Simulation summary

compound, case, method, remark, result
cyclo[CH2CH2CH2CHCHCH](ads) on Mo(111), -, r2SCAN+rVV10//rev-vdW-DF2, the same calculation in rev-vdW-DF2 missed its lab check, ΔE_f [CH4(g)/H2(g) reference] 4.38 eV
N_O in amorphous In-Zn oxide (In:Zn = 1:3), "at an O site originally bonded to Zn at 1.92 Å, Zn at 1.96 Å, Zn at 1.99 Å, Zn at 2.02 Å, Fermi level at the conduction band minimum, against ½N2 and ½O2", DD-PBE0, "a learned potential made the glass; not checked against measurements, and a related check on crystals missed; one site in one model", ΔE_f (charge +1) 5.11 eV; ΔE_f (charge -1) 4.11 eV